Simulation summary

r2SCAN+rVV10 run on a-SiO₂ surface at a coverage of 4.1 OH/nm², band of the C-C stretch of CH3 bonded to C (mixed with the wag of CH2 bonded to C and Si; one mode per cell) at the reacting site after the step O-H* + Si(nPr)(OMe)3 → O-Si(nPr)(OMe)2* + MeOH, cell area 1.5 nm² (remark: one small patch, and a learned potential made the glass; the product may have lower forms) finished: average length of the bonds undergoing the stretching vibration = 1.523 Å, longitudinal Cartesian force constant between the bonded atoms = 18.5 eV/Å², assigned motion's contribution to the vibrational band = 55 %
r2SCAN+rVV10//rev-vdW-DF2 run on conversion of surface-bound cyclo[CCH(O)CH₂CH₂CCHCH₂CH] to cyclo[CCH(O)CH₂CH₂CCHCHCH] by O adatoms, with OH* as co-product, on Rh(211) (remark: not checked against measurements; the slab's lower magnetic state isn't used) finished: surface reaction energy ΔE, each adsorbate in its own cell = -0.87 eV
PBE0-D3(BJ)/SMD//B3LYP-D4 with no outer waters run on [Zr(OH)₂(H₂O)₆]²⁺ + H₄SiO₄ ⇌ [Zr(H₃SiO₄)(OH)(H₂O)₆]²⁺ + H₂O in water, ligand, in any protonation state: silicate (remark: not checked against measurements, and ωB97M-V/SMD's mean absolute error on binding constants is 8.1 log units) finished: log K_eq at 25 °C = 2.5
LAK on r2SCAN geometries run on underdense amorphous InGaZnO₄ of density 5.53 g/cm³, Ga atom (bonded to 4 O at 1.82 to 1.90 Å), quenched structure 6, no defects (remark: such values missed their lab check; a learned potential made the glass) finished: ⁷¹Ga QCC (C_Q) = 21.4 MHz